{"formula": "OH-terminated α-cristobalite SiO2(101), 4.9 single SiOH/nm²", "case": "reaction O-SiMe3* + Si2Cl6 → O-Si(SiCl3)Cl2* + SiMe3Cl (inhibitor's displacement; following O-H* + SiMe3(NMe2) → O-SiMe3* + HNMe2; the grafted Si is bonded to one O of the surface; SiCl3 = trichlorosilyl), periodic surface cell, 1.63 nm²", "xc": "HSE06-D3(BJ)//r²SCAN+rVV10", "remark": "not checked against measurements", "surface reaction barrier from the adsorbed reactant, E_act [eV]": 3.01, "ΔE‡ measured from the infinitely separated reactants [eV]": 2.25, "reverse activation barrier measured from the adsorbed final state [eV]": 3.21, "overall energy barrier including desorption (largest rise from any state to a later one) [eV]": 3.01}
{"formula": "hydrogen-passivated Si0.5Ge0.5(100)-(2×1) surface with a single H on every dimer atom", "case": "reaction Ge-H* + GeH4 → Ge-GeH3* + H2, simulation cell cross-section 1.22 nm²", "xc": "optB88-vdW//r²SCAN+rVV10", "remark": "r2SCAN+rVV10 missed its lab check on barriers; one random arrangement of the alloy", "ETS − EIS, with the adsorbed state as initial state (IS) [eV]": 1.82, "transition-state level, with the zero of energy at the separated reactants [eV]": 1.54}
{"formula": "H:Si(100)-2×1 with both atoms of every dimer singly terminated", "case": "reaction Si-H* + SiH3(NSi2H6) → Si-SiH3* + disilazane (ligand exchange on a hydrogen-ended surface), slab area 1.18 nm² per cell", "xc": "RPBE//r²SCAN+rVV10", "remark": "not checked against measurements", "E(TS) − E(adsorbed reactants) [eV]": 1.68, "energy of the activated complex with the isolated reactants taken as zero [eV]": 2.03, "E(TS) − E(adsorbed products) [eV]": 1.57, "overall energy barrier including desorption (largest rise from any state to a subsequent one) [eV]": 2.03}
{"formula": "4H-SiC(000-1) with single-bilayer steps and hydrogen passivation everywhere but the reaction site", "case": "reaction C2H2(g) → C2H2* (addition to dangling bonds; one C atom bonds to each site) at two neighbouring atoms of a step's edge (bare Si and bare Si), periodic surface cell, 2.62 nm²", "xc": "r²SCAN+rVV10", "remark": "this method missed its lab check on barriers; a spin crossing wasn't calculated; a structure isn't fully relaxed; its electronic state is in doubt", "reaction barrier starting from an intermediate, E_act [eV]": 0.16, "ΔE‡ measured from the infinitely separated reactants [eV]": -0.15, "Ea,rev [eV]": 3.89, "overall kinetic barrier (largest cumulative energy climb between any state and a later one) [eV]": 0.16}
{"formula": "amorphous HfO2 surface with an OH density of 6.7 nm⁻²", "case": "reaction O-H* + MoOF4 → O-MoOF3* + HF, simulation cell cross-section 1.19 nm²", "xc": "optB88-vdW//r²SCAN+rVV10", "remark": "r2SCAN+rVV10 missed its lab check on barriers; includes a rearrangement of the surface; one patch of a glass that a learned potential made; the adsorbed molecule has a nearly broken bond; the products lie above the transition state; the saddle covers only part of the step", "ETS − EIS, with the adsorbed state as initial state (IS) [eV]": 0.84}
{"formula": "amorphous Al2O3 surface with an OH density of 7.2 nm⁻²", "case": "reaction O-H* + Hf(MeCp)2Me2 → O-Hf(MeCp)Me2* + MeCpH (Hf(MeCp)2Me2 = dimethylbis(methylcyclopentadienyl)hafnium), simulation cell cross-section 2.22 nm²", "xc": "rev-vdW-DF2//r²SCAN+rVV10", "remark": "r2SCAN+rVV10 missed its lab check on barriers; includes a surface proton's move; one patch of a glass that a learned potential made; the slab has a lower form", "ETS − EIS, with the adsorbed state as initial state (IS) [eV]": 0.93}
{"formula": "bare Co(0001) slab", "case": "reaction HfCp(NMe2)3 → C11H22HfN3* + H* (by C-H scission; HfCp(NMe2)3 = (cyclopentadienyl)tris(dimethylamido)hafnium), simulation cell cross-section 0.84 nm²", "xc": "r²SCAN+rVV10", "remark": "this method missed its lab check on barriers; crowded by its periodic images", "ETS − EIS, with the adsorbed state as initial state (IS) [eV]": 0.99, "transition-state level, with the zero of energy at the separated reactants [eV]": -1.07}
{"formula": "a-Si3N4 with 4.3 F/nm² and 4.3 NH/nm²", "case": "reaction N-H* + HfCl4 → N-HfCl3* + HCl, simulation cell cross-section 1.16 nm²", "xc": "rev-vdW-DF2//r²SCAN+rVV10", "remark": "r2SCAN+rVV10 missed its lab check on barriers; its edge-sharing tetrahedra may be unusually reactive; one patch of a glass that a learned potential made; the slab has a lower form", "ETS − EIS, with the adsorbed state as initial state (IS) [eV]": 1.12, "transition-state level, with the zero of energy at the separated reactants [eV]": 0.32}